First-principles data

With r²SCAN on HSE06 geometries, we obtain for a Ca substitutional on In in cubic indium oxide (charge 0, spin 1/2, on the In site with 6 O at a mean 2.18 Å, about C1 symmetry, nucleus: In with 6 O at 2.12 to 2.24 Å, 2.23 Å from the atom with the most spin) (remark: a lower, rearranged state exists; the isotropic part lacks core polarization) a ¹¹⁵In isotropic hyperfine constant of -68.3 MHz and an axial component of the ¹¹⁵In hyperfine tensor, (A∥ − a$_{iso}$)/2 of -2.79 MHz.

Calculations on a complex of a N substitutional on O and a N substitutional on O in IGZO (InGaZnO$_4$) in P2/m (Ga and Zn ordered in rows, charge +3, spin 1/2, on the O site with 2 Ga and 2 Zn at a mean 1.99 Å and the O site with 1 Ga and 3 In at a mean 2.15 Å, about Cs symmetry, nucleus: In with 5 O at 2.09 to 2.19 Å, 2.96 Å from the atom with the most spin, mean of 2 alike) with HSE06 (remark: the isotropic part lacks core polarization) yield a ¹¹⁵In isotropic hyperfine constant of 6.64 MHz and an axial component of the ¹¹⁵In hyperfine tensor, (A∥ − a$_{iso}$)/2 of 2.16 MHz.